Q: What does HSE give for a neutral vacancy on the As sublattice (V_As) (site 1 of 2) in B₃As₂Sb (space group P3m1, no. 156) (24-atom cell)?
A: The calculated widest gap near the Fermi level is 1.566 eV, the calculated gap between filled and empty levels is 1.566 eV, the net spin moment of the cell is 1 μB and the largest spin moment on one atom is 0.329 μB.

Task: estimate the r²SCAN result for Se substituting for Cl in Ca2H2ClBr (space group P4mm) (1 in 4).
Answer: calculated widest gap near the Fermi level 2.791 eV and calculated gap between filled and empty levels 0.350 eV